{"compound": "Mo₃Al", "space_group": "Pm3̄n, #223", "system": "aluminum vacancy (V_{Al})", "method": "r2SCAN + dilute-defect thermodynamics with r2SCAN vibrations", "remark": "this method missed its lab check on diffusion in compounds", "log10 c_eq (per lattice site) at 400 °C, stoichiometric composition": -22.8, "base-10 logarithm of the equilibrium number of defects per lattice site at 400 °C in off-stoichiometric material with 0.2 at.% excess aluminum": -27.8, "base-10 logarithm of the equilibrium number of defects per lattice site at 400 °C in off-stoichiometric material with 0.2 at.% excess molybdenum": -17.8}
{"compound": "Ni5Al3", "space_group": "Cmmm", "system": "Al on Ni's site, site of multiplicity 4 and symmetry 2mm, with the a axis shorter than b", "method": "r2SCAN + dilute-defect thermodynamics with r2SCAN vibrations", "remark": "not checked against measurements", "log10 c_eq (per lattice site) at 400 °C, stoichiometric composition": -12.1, "base-10 logarithm of the equilibrium number of defects per lattice site at 400 °C in off-stoichiometric material with 0.2 at.% excess aluminum": -10.9, "base-10 logarithm of the equilibrium number of defects per lattice site at 400 °C in off-stoichiometric material with 0.2 at.% excess nickel": -13.3}
{"compound": "OsSi (osmium monosilicide)", "space_group": "Pm3̄m, #221", "system": "antisite silicon on the osmium sublattice (Si_{Os})", "method": "r2SCAN + dilute-defect thermodynamics with r2SCAN vibrations", "remark": "not checked against measurements; uses lower magnetic states in which it wasn't relaxed", "log10 c_eq (per lattice site) at 400 °C, stoichiometric composition": -22.9, "base-10 logarithm of the equilibrium number of defects per lattice site at 400 °C in off-stoichiometric material with 0.2 at.% excess osmium": -31.0, "base-10 logarithm of the equilibrium number of defects per lattice site at 400 °C in off-stoichiometric material with 0.2 at.% excess silicon": -14.7}
{"compound": "Al2Sc", "space_group": "Fd-3m", "system": "Sc on Al's site paired with interstitial Al, lowest such form found", "method": "RPBE + dilute-defect thermodynamics with r2SCAN vibrations", "remark": "not checked against measurements", "log10 c_eq (per lattice site) at 400 °C, stoichiometric composition": -28.0, "base-10 logarithm of the equilibrium number of defects per lattice site at 400 °C in off-stoichiometric material with 0.2 at.% excess aluminum": -32.3, "base-10 logarithm of the equilibrium number of defects per lattice site at 400 °C in off-stoichiometric material with 0.2 at.% excess scandium": -23.6}
{"compound": "ZrAl", "space_group": "Cmcm, #63", "system": "zirconium vacancy (V_{Zr})", "method": "r2SCAN + dilute-defect thermodynamics with r2SCAN vibrations", "remark": "this method missed its lab check on diffusion in compounds; uses lower magnetic states in which it wasn't relaxed", "log10 c_eq (per lattice site) at 400 °C, stoichiometric composition": -21.9, "base-10 logarithm of the equilibrium number of defects per lattice site at 400 °C in off-stoichiometric material with 0.2 at.% excess aluminum": -18.2, "base-10 logarithm of the equilibrium number of defects per lattice site at 400 °C in off-stoichiometric material with 0.2 at.% excess zirconium": -25.5}
{"compound": "Mo₅Si₃ (pentamolybdenum trisilicide)", "space_group": "I4/mcm, #140", "system": "native silicon interstitial (Siᵢ), two Si atoms sharing one Si site, pair axis roughly ∥ ⟨001⟩", "method": "r2SCAN + dilute-defect thermodynamics with r2SCAN vibrations", "remark": "not checked against measurements", "log10 c_eq (per lattice site) at 400 °C, stoichiometric composition": -33.0, "base-10 logarithm of the equilibrium number of defects per lattice site at 400 °C in off-stoichiometric material with 0.2 at.% excess molybdenum": -37.0, "base-10 logarithm of the equilibrium number of defects per lattice site at 400 °C in off-stoichiometric material with 0.2 at.% excess silicon": -28.5}
{"compound": "Al3Ta", "space_group": "I4/mmm", "system": "Al on Ta's site, D022 structure", "method": "RPBE + dilute-defect thermodynamics with r2SCAN vibrations", "remark": "not checked against measurements", "log10 c_eq (per lattice site) at 400 °C, stoichiometric composition": -14.3, "base-10 logarithm of the equilibrium number of defects per lattice site at 400 °C in off-stoichiometric material with 0.2 at.% excess aluminum": -6.8, "base-10 logarithm of the equilibrium number of defects per lattice site at 400 °C in off-stoichiometric material with 0.2 at.% excess tantalum": -19.8}
{"compound": "Al₃Nb (niobium trialuminide)", "space_group": "I4/mmm, #139", "system": "aluminum vacancy (V_{Al}), Al3Ti-type (D0_22) structure, site symmetry -4m2, multiplicity 4", "method": "PBEsol + dilute-defect thermodynamics with r2SCAN vibrations", "remark": "the same calculation in r2SCAN missed its lab check on diffusion in compounds", "log10 c_eq (per lattice site) at 400 °C, stoichiometric composition": -17.1, "base-10 logarithm of the equilibrium number of defects per lattice site at 400 °C in off-stoichiometric material with 0.2 at.% excess aluminum": -20.4, "base-10 logarithm of the equilibrium number of defects per lattice site at 400 °C in off-stoichiometric material with 0.2 at.% excess niobium": -14.7}
{"compound": "Al₂Ca", "space_group": "Fd3̄m, #227", "system": "native calcium interstitial (Caᵢ), lowest-energy non-dumbbell interstitial found, in an open site", "method": "RPBE + dilute-defect thermodynamics with r2SCAN vibrations", "remark": "not checked against measurements", "log10 c_eq (per lattice site) at 400 °C, stoichiometric composition": -31.0, "base-10 logarithm of the equilibrium number of defects per lattice site at 400 °C in off-stoichiometric material with 0.2 at.% excess aluminum": -34.8, "base-10 logarithm of the equilibrium number of defects per lattice site at 400 °C in off-stoichiometric material with 0.2 at.% excess calcium": -26.2}